Calculated properties

1. α-cristobalite SiO2(101) with 4.9 Q3 silanols per nm², etch step (*O)3Si(OH) + HBr(g) → (*O)3SiBr + H2O(g) (HBr replacing OH), lateral cell area of 1.63 nm²: ωB97M-V//r²SCAN+rVV10 (remark: r2SCAN+rVV10 missed its lab check on barriers) activation barrier (from the adsorbed state) 0.95 eV, transition-state energy (relative to the separated reactants) 0.68 eV, reverse barrier (from the adsorbed products) 0.90 eV
2. Si(111) capped by a monolayer of H, one on each topmost Si, etch step Cl(g) → Cl (on the site's own Si), with the surface's Si-Si (the named bond) parted (the first reaction of Cl• near the Si-Si back bond of (*Si)2SiCl2; once the site has reacted with 1 HCl), lateral cell area of 1.15 nm²: RPBE//r²SCAN+rVV10 (remark: r2SCAN+rVV10 missed its lab check on barriers; a barrierless path may exist; a structure isn't fully relaxed; another bond may react more easily; its electronic state is in doubt; semilocal DFT tends to lower or remove radicals' barriers; the etchant has already bound at the start; the path was followed in a higher electronic state; the saddle may be that of another motion) activation barrier (from the start of the path) 0.27 eV